Computed values

OH-terminated amorphous HfO2 (6.7 OH nm⁻²), O atom (bonded to C; one of 2 alike) of intact adsorbed Co(CO)3(NO), coverage 0.84 per nm²
functional: r2SCAN ΔSCF on r2SCAN+rVV10 geometries
remark: its lab check passed, but had no case like this; one small patch, and a learned potential made the glass; less sure, as electrons probably drifted into a level that the hole pulls down
O 1s BE (vs. E_vac of the adsorbate-free surface, one-point calibration to experiment): 539.07 eV
EB(O 1s) − EB(substrate O 1s): 4.72 eV
screening component of the substrate-referenced oxygen 1s binding-energy shift: 0.89 eV

α-cristobalite SiO2(101) with 4.9 single silanols per nm², surface O atom (bonded to Si, and to Bi of the adsorbate; 0.4 Å below the adsorbate-free surface's top heavy atom) beside the adsorbed product of the step O-BiCl2* + Sb(SiMe3)3 → O-BiCl(Sb(SiMe3)2)* + SiMe3Cl (earlier: BiCl3 binds at O-H and loses Cl as HCl), coverage 0.61 per nm²
functional: r2SCAN ΔSCF on r2SCAN+rVV10 geometries
remark: its lab check passed, but had no case like this; the product may have lower forms; less sure, as electrons probably drifted into a level that the hole pulls down
O 1s BE (vs. E_vac of the adsorbate-free surface, one-point calibration to experiment): 536.27 eV
EB(O 1s) − EB(substrate O 1s): -1.70 eV
screening component of the substrate-referenced oxygen 1s binding-energy shift: -1.04 eV

OH-terminated m-ZrO2(001) (7.5 bridging OH nm⁻²), surface O atom (bonded to H and 2 Zr, and to Ti of the adsorbate; 0.1 Å above the adsorbate-free surface's top heavy atom) beside the adsorbed product of the step O-H* + Ti(OiPr)4 → O-Ti(OiPr)3* + iPrOH, coverage 0.93 per nm²
functional: r2SCAN ΔSCF on r2SCAN+rVV10 geometries
remark: its lab check passed, but had no case like this; the product may have lower forms
O 1s BE (vs. E_vac of the adsorbate-free surface, one-point calibration to experiment): 536.99 eV
EB(O 1s) − EB(substrate O 1s): 1.97 eV
initial-state term of ΔEB(O 1s) relative to the substrate line: 0.97 eV
screening component of the substrate-referenced oxygen 1s binding-energy shift: 1.00 eV

wurtzite (B4) ZnO with a bare (10-10) surface, surface O atom (bonded to 3 Zn, and to Ga of the adsorbate; 0.1 Å above the adsorbate-free surface's top heavy atom; one of 2 alike) beside the adsorbed product of the step GaMe3 → GaMe2* + Me*, coverage 0.75 per nm²
functional: r2SCAN ΔSCF on r2SCAN+rVV10 geometries
remark: its lab check passed, but had no case like this; the product may have lower forms
O 1s BE (vs. E_vac of the adsorbate-free surface, one-point calibration to experiment): 535.26 eV
EB(O 1s) − EB(substrate O 1s): -0.21 eV
initial-state term of ΔEB(O 1s) relative to the substrate line: -0.26 eV
screening component of the substrate-referenced oxygen 1s binding-energy shift: 0.05 eV